Computed values

r2SCAN on r2SCAN+rVV10 geometries predicts that one He atom in SiO2 (amorphous) (at the migration bottleneck of one glass model, inside a ring with 9 Si and 9 O members, centred 2.24 Å from the nearest atom before gas insertion, tightest contact 2.34 Å from guest He to host O) (remark: not checked against measurements; a learned potential made the glass) has a barrier to permeation (highest point of the easiest path through the glass, relative to the free gas) of 0.24 eV and a barrier to diffusion (highest point of the easiest path through the glass, relative to the lowest site) of 0.24 eV.
PBE0-D3(BJ) on r2SCAN+rVV10 geometries gives one Kr atom in AlN (amorphous) (at one supercell's bottleneck, with a closest Kr–N contact of 2.60 Å and its centre 0.85 Å from the nearest atom of the empty host) (remark: not checked against measurements; a learned potential made the glass; bonds of the glass change; the gas only turns or shifts at the saddle; a lower path may be missing) a barrier to permeation (highest point of the easiest path through the glass, relative to the free gas) of 8.49 eV and a barrier to diffusion (highest point of the easiest path through the glass, relative to the lowest site) of 4.19 eV.
r2SCAN on r2SCAN+rVV10 geometries gives one H2 molecule in Al2SiO5 (amorphous) (bottleneck geometry for a single cell: centre to nearest atom of the empty glass 1.64 Å, ring composition 2 Al, 3 Si and 5 O, shortest guest–glass separation H···O 2.00 Å) (remark: not checked against measurements; a learned potential made the glass) a barrier to permeation (highest point of the easiest path through the glass, relative to the free gas) of 1.41 eV and a barrier to diffusion (highest point of the easiest path through the glass, relative to the lowest site) of 1.26 eV.
rev-vdW-DF2 on r2SCAN+rVV10 geometries gives one N2 molecule in Si4O5N2 (amorphous) (diffusion bottleneck of a single cell, ring with 6 Si, 3 N and 3 O, center 1.89 Å from the nearest atom of the guest-free host, shortest contact d(N–O) = 2.50 Å) (remark: not checked against measurements; a learned potential made the glass) a barrier to permeation (highest point of the easiest path through the glass, relative to the free gas) of 1.53 eV and a barrier to diffusion (highest point of the easiest path through the glass, relative to the lowest site) of 1.80 eV.